{"formula": "Y2BiO4Cl", "sg": "#99", "xc": "HSE06+D3", "total magnetic moment per atom [Bohr magnetons per atom]": 0.00}
{"formula": "tavorite-type LVPF", "xc": "r2SCAN", "total magnetic moment per atom [Bohr magnetons per atom]": 0.25}
{"formula": "LiMg4GaO6", "sg": "#69", "xc": "HSE06", "calculated smallest direct band-gap energy E_g,dir [eV]": 6.16, "density ρ [g cm⁻³]": 4.11, "E_compound − E_competing phases [meV atom⁻¹]": 20}
{"formula": "LaSn", "sg": "Pnma", "xc": "PBE", "total magnetic moment per atom [Bohr magnetons per atom]": 0.00}
{"formula": "KHgCl3", "sg": "P4/mmm", "xc": "r²SCAN+rVV10", "total magnetic moment per atom [Bohr magnetons per atom]": 0.00}
{"formula": "Sr3YbLu8O16", "sg": "#6", "xc": "HSE06", "calculated smallest direct band-gap energy E_g,dir [eV]": 2.32, "density ρ [g cm⁻³]": 8.95}
{"formula": "kesterite Cu2ZnSnSe4", "sg": "I-4", "xc": "r2SCAN", "bulk elastic modulus [GPa]": 64}
{"formula": "CsCrF4", "sg": "#189", "xc": "r²SCAN+rVV10", "density ρ [g cm⁻³]": 4.32, "E_compound − E_competing phases [meV atom⁻¹]": -27, "E_coh [eV per atom]": 4.54}
{"formula": "O3-NaCoO2", "sg": "R-3m", "xc": "r²SCAN+rVV10", "average volume per atom [Å^3/atom]": 9.2}
{"formula": "rock-salt TlCl", "sg": "Fm-3m", "xc": "an optimally tuned hybrid (PBE-based)", "tuned short-range Fock exchange fraction α [%]": 36.3, "second central moment of the Wannier function used in the tuning procedure [Å²]": 3.66}
{"formula": "Ta3C2", "sg": "#12", "xc": "PBE", "total magnetic moment per atom [Bohr magnetons per atom]": 0.00}
{"formula": "EuLu2ZnAl2", "sg": "#139", "xc": "PBE", "density ρ [g cm⁻³]": 7.42, "E_compound − E_competing phases [meV atom⁻¹]": 29, "E_coh [eV per atom]": 3.38, "density of states at the Fermi energy [per eV per atom]": 0.69}
{"formula": "KBiPt2O6", "sg": "#8", "xc": "r²SCAN+rVV10", "total magnetic moment per atom [Bohr magnetons per atom]": 0.00}
{"formula": "Fe3CoB2", "sg": "#42", "case": "double counting: fixed, kelvin: 600", "xc": "PBEsol+DMFT at 600 K with a fixed double counting, paramagnetic", "paramagnetic DMFT band gap [eV]": 0.0, "mass enhancement m*/m from DFT+DMFT": 2.4, "linear specific-heat coefficient γ (DMFT, per f.u.) [mJ/(mol K²)]": 79.3, "largest screened local moment along one axis from paramagnetic DMFT [Bohr magnetons]": 1.3, "largest equal-time local moment along one axis in DMFT [Bohr magnetons]": 2.11}
{"formula": "NaMn4AsTe3", "sg": "#99", "xc": "r²SCAN+rVV10", "largest atomic magnetic moment [Bohr magnetons]": 4.03, "magnetization [T]": 0.00, "FM stabilisation energy against the most favourable competing order [meV per magnetic atom]": -361}
{"formula": "Fr4BaU3O12", "sg": "#204", "xc": "r2SCAN", "calculated bandgap energy [eV]": 2.30}
{"formula": "K2ReBr2Cl4", "sg": "#87", "xc": "PBE", "magnetic polarisation J (μ_0M) from DFT-PBE [T]": 0.00}
{"formula": "delafossite copper aluminum dioxide", "sg": "#166", "xc": "HSE06", "formation energy [eV per atom]": -2.19}
{"formula": "Y2Rh3Si5", "sg": "C2/c", "xc": "r2SCAN", "density ρ [g cm⁻³]": 6.40, "E_compound − E_competing phases [meV atom⁻¹]": -28, "E_coh [eV per atom]": 5.82, "density of states at the Fermi energy [per eV per atom]": 0.38}
{"formula": "CoBeB", "sg": "#33", "xc": "r2SCAN", "average volume per atom [Å^3/atom]": 7.7}
{"formula": "Cs2ZnSiS4", "sg": "#5", "xc": "HSE06", "calculated smallest direct band-gap energy E_g,dir [eV]": 4.67}
{"formula": "calcite-type iron(II) carbonate", "xc": "PBE", "largest atomic magnetic moment [Bohr magnetons]": 3.37, "magnetization [T]": 0.00, "FM stabilisation energy against the most favourable competing order [meV per magnetic atom]": -16, "observed": "ordered moment = 5 μB (calcite type, for Fe, neutron diffraction)"}
{"formula": "CuGeI3", "sg": "#156", "xc": "r²SCAN+D4", "exfoliation energy normalised by in-plane area [meV Å⁻²]": 13.3}
{"formula": "CsCaCo4As4", "sg": "#123", "xc": "r2SCAN", "shear modulus [GPa]": 33, "modulus of elasticity in tension [GPa]": 82}